{"compound": "Nb6C5N", "space_group": "P-31m", "system": "neutral N-on-C antisite (site 3 of 3), 36-atom cell, from the pure elements", "method": "optB88-vdW", "remark": "doubtful: it includes the strain energy of another functional's geometry", "E_form [eV]": -1.78}
{"compound": "ordered In0.375Ga0.625Sb", "space_group": "P-4m2, tetragonal", "system": "neutral vacant indium site (Vac_In) (site 1 of 2), 32-atom cell, μi = μi(pure element)", "method": "optPBE-vdW", "remark": "doubtful: it includes the strain energy of another functional's geometry", "E_form [eV]": 0.86}
{"compound": "2H-copper aluminum dioxide", "space_group": "P6_3/mmc, hexagonal", "system": "tellurium replacing aluminum (Te_Al), on 1 of 8 sublattice sites", "method": "r²SCAN", "ΔE_sub [eV]": 11.72}
{"compound": "CeNiGa6", "space_group": "P4/mmm, tetragonal", "system": "neutral nickel-on-gallium antisite defect (Ni_Ga) (next to 5 Ga), 32-atom cell, μi = μi(pure element)", "method": "MACE-MPA-0 (machine-learned potential)", "E_form [eV]": -0.57}